Computed values

HfTiN2 [P4/mmm] by DFT-PBEsol -> atomic volume 10 Å³/atom
PdTeSe [P3m1, trigonal], (112̄0) plane strained biaxially by +2%, remaining dimensions unchanged by DFT-r2SCAN -> calculated band gap 0.0 eV
ordered MoS₀.₅Se₁.₅, atomically thin sheet by optB86b-vdW -> effective mass of electrons 0.51 m_e
Ti₂CS₂ [I4/mmm, tetragonal], ε_biax = +0.5% in the (001) plane by optB88-vdW (remark: doubtful) -> DOS within ~0.2 eV of EF 0.260 states/eV per atom
B₆N₅P [R3, rhombohedral] by GFN1-xTB (tight binding) (remark: doubtful) -> effective mass of electrons 3.25 m_e
CdMnO₂ [R3̄m, rhombohedral], ε_biax = +2.25% in the (0001) plane by LAK (remark: not the ground state) -> magnetic moment 1.2 μB per atom
MoSnS₄ [P3̄m1, trigonal] by rev-vdW-DF2 (remark: without LO-TO splitting) -> highest-frequency Γ mode without LO–TO splitting 375 cm⁻¹
3C-SiC by DFT-HSE06 -> calculated lowest direct band-gap energy E_dir 5.737 eV [experimental value: smallest direct gap 6.0 eV (cubic, 300 K)]
InGa₅P₃As₃ [Cm, monoclinic], (001) plane strained biaxially by -2.25%, remaining dimensions unchanged by DFT (LDA) -> effective mass of electrons 0.12 m_e
Ga3PAs2 [P3m1], on the lattice of Al3PAs2 by DFT-r2SCAN -> harmonic mean of the directional hole effective masses 0.141 m_e
Cu2NiAl [Fm-3m], on the lattice of Cu2NiSn by r2SCAN+rVV10 -> magnetic moment 0.0 μB per atom
Si₄GeCSn₂ [Cm, monoclinic], (001) plane strained biaxially by +1.5%, remaining dimensions unchanged by DFT-r2SCAN -> DOS within ~0.2 eV of EF 0.082 states/eV per atom, E(ε) − E(0) 5.690 meV atom⁻¹, average in-plane stress (tensile positive) 2.896 GPa
In₂Al₂As₂SbP [P1, triclinic], ordered P1 structure with 56% unlike-atom pairs by DFT-PBE -> atomic volume 27 Å³/atom
alpha-MnTe by DFT (LDA) (remark: not the ground state) -> magnetic moment 2.0 μB per atom
ZrTiN2 [P-6m2], -0.75% biaxial strain in the (0001) plane by SCAN -> atomic volume 11 Å³/atom
PdNi₅Sn₂ [Pmm2, orthorhombic], using the PdAg₅Sn₂ cell parameters by DFT-PBE -> DOS within ~0.2 eV of EF 1.248 states/eV per atom, degree of spin polarisation around EF -27.13 %, highest spin moment of any atom 0.434 Bohr magnetons
AlBa2NbO6 [P4/mmm] by MACE-MPA-0 (machine-learned potential) -> VRH shear modulus G 92.08 GPa, Young's modulus (Voigt–Reuss–Hill average) 227.7 GPa, C11 272.4 GPa, C12 93.01 GPa, C13 96.51 GPa, C33 193.7 GPa
TiNbGe₂ [Pmm2, orthorhombic] by PET-OMat-S (machine-learned potential) (remark: doubtful: it relaxed to a cell whose proportions differ from the given one's by over 8%) -> frequency of the lowest Γ-point optical mode (negative values denote imaginary frequencies) 96.93 cm⁻¹
hexagonal GaN, at 2.5 gigapascals by GFN1-xTB (tight binding) -> frequency of the lowest Γ-point optical mode (negative values denote imaginary frequencies) 96.29 cm⁻¹
CdZnO2 [P-4m2] by TASK -> calculated lowest direct band-gap energy E_dir 1.080 eV
NbMoN₂ [P3̄m1, trigonal], under uniaxial strain of -3% in the [0001] direction, other dimensions fixed by DFT-PBE -> DOS within ~0.2 eV of EF 0.389 states/eV per atom, σ (uniaxial, tension positive) -25.17 GPa
CaGa2Si2O8 [P-3c1] by DFT-PBE -> harmonic mean of the directional hole effective masses 2.843 m_e
ScAlO3 [R32], at 8 GPa by DFT (LDA) -> effective mass of electrons 1.77 m_e
HfVSe₄, atomically thin sheet by DFT-PBEsol -> electron work function 5.3 eV
gahnite (ZnAl₂O₄), ε_biax = -2.4% in the (001) plane by SevenNet-0 (machine-learned potential) -> E(ε) − E(0) 8.874 meV atom⁻¹, average in-plane stress (tensile positive) -6.202 GPa
ordered Cs₀.₅Na₀.₅F [R3̄m, rhombohedral], ε_biax = +1% in the (0001) plane by DFT-PBE (remark: without LO-TO splitting) -> highest-frequency Γ mode without LO–TO splitting 250 cm⁻¹
ZnSn2O3, sheet by DFT-PBE -> heat of formation -1.2 eV per atom
Fe₂Ni [I4/mmm, tetragonal] by PW91 -> magnetic moment 1.8 μB per atom
AgLuS₂ [R3̄m, rhombohedral] by WC -> atomic volume 20 Å³/atom
HfZr₂SiO₈ [I4̄, tetragonal], using the HfZr₂TiO₈ cell parameters by DFT-PBEsol -> mean nearest-neighbour (NN) spacing 1.896 Å, avg. NN distance at the Si site (4 neighbors) 1.681 Å
Sr₂HfTiO₆ [I4/m, tetragonal] by DFT-PBEsol -> frequency of the lowest Γ-point optical mode (negative values denote imaginary frequencies) -28.45 cm⁻¹
SrPbV2O6 [Amm2] by DFT-r2SCAN -> highest spin moment of any atom 0.960 Bohr magnetons